Computed values

Calculations on ZrV2O7 in Pa-3 with DFT (r2SCAN) yield a heat of formation of -2.89 eV per atom.